Computed values

Crystal, Symmetry, System, Theory, Remark, Result
gaseous Ni(dmamp)⁻, -, "triplet, anion of: (1-dimethylamino-2-methyl-2-propoxo)nickel", r²SCAN-D4//ωB97X-D3(BJ), "the singlet is spin-contaminated, so the true gap is probably about twice this; a ground state's spin is unsure", triplet-to-singlet electronic energy change 0.30 eV
"hydroxylated α-cristobalite SiO2(101) (single silanols, 4.9 OH/nm²)", -, "C atom (in a molecule with no bond to the surface; bonded to 2 H, N and C) of intact adsorbed BuNH2, adsorbed at an areal density of 0.61/nm²", r²SCAN ΔSCF on r²SCAN+rVV10 geometries, "its lab check passed, but had no case like this", BE(C 1s) relative to E_vac of the surface prior to adsorption (single-line experimental calibration) 291.32 eV
low-density amorphous structure of InGaZnO4 at 4.75 grams per cubic centimetre, -, "O atom (bonded to 2 Ga and 1 Zn; 3.01 Å from the defect) at an O vacancy holding one H (charge +1; as H on metal; the missing O was bonded to 2 Ga and 1 Zn; nearest metals Ga at 1.7 Å, Ga at 1.9 Å, Zn at 2.3 Å, Ga at 3.6 Å and In at 3.8 Å)", LAK on r²SCAN geometries, such values missed their lab check; a learned potential made the glass, C_Q(¹⁷O) 4.18 MHz
monoclinic hafnium(IV) oxide, P2_1/c, "rhodium at the hafnium position, total magnetization (μB): 1 for q = -4, 0 for q = -5", HISS, one charge is never the lowest (negative U); the host also self-traps holes; such values missed their lab check, "PL FWHM (0 K, hole capture, initial charge -5) 0.43 eV"
H-terminated Si0.5Ge0.5(001)-(2×1) at the in-plane lattice parameter of Si (−2.0% strain), -, "reaction H* + H* → H2(g) (recombinative desorption) at neighbouring atoms of two dimers in one row (Ge-H and Ge-H), surface supercell of 2.36 nm²", r²SCAN+rVV10, not checked against measurements; one random arrangement of the alloy, "E_rxn to fully separated products 1.75 eV; ΔE_rxn (adsorbed products, before desorption) 1.71 eV; product desorption energy 0.05 eV"
bare Ru(0001), -, "reaction Hf(OtBu)4 → C16H35HfO4* + H* (by C-H scission; Hf(OtBu)4 = tetrakis(tert-butoxo)hafnium) at a full inhibitor layer of bis(dimethylamino)dimethylsilane (bound by SiMe2(NMe2)2 → SiC6H17N2* + ½ H2; 1.9 per nm²), 1.57 nm² cell, gas at 10 Pa", transition-state theory on rev-vdW-DF2//r²SCAN+rVV10, "not checked against measurements; the inhibitors move aside, over an unknown barrier; with estimated vibrations", "Arrhenius activation energy E_a with the adsorbed state as initial state, T = 250 °C 1.93 eV; log10(k/s⁻¹) from the adsorbed state at 250 °C -7.2; base-10 logarithm of the reverse rate coefficient in s⁻¹ at 250 °C 1.5; log10 of the reactive sticking coefficient at 250 °C -21.8"
Ruddlesden-Popper Ca4Zr3O10, -, "stress-free, space group P21/c", r²SCAN+rVV10, not checked against measurements; the Ruddlesden-Popper cell can't hold tilts that may lower it, average Ca–ligand bond length 2.399 angstrom; shortest Ca bond length 2.249 angstrom; effective coordination number of Ca 5.7; maximum displacement of calcium atoms from their ideal sites 0.34 angstrom; average Zr–ligand bond length 2.099 angstrom; shortest Zr bond length 2.064 angstrom
Si(111) with one F bonded to every outermost Si atom, -, "etch step (*Si)2SiF2 + HF(g) → (*Si)SiF3 + *SiH (HF breaking the Si-Si back bond; once the site has reacted with 1 F2), cell area 1.15 nm²", HSE06-D3(BJ)//r²SCAN+rVV10 with a ωB97M-V cluster correction, r2SCAN+rVV10 missed its lab check on barriers; an adsorbed atom starts beneath the surface; other bonds change too, reverse reaction barrier 2.45 eV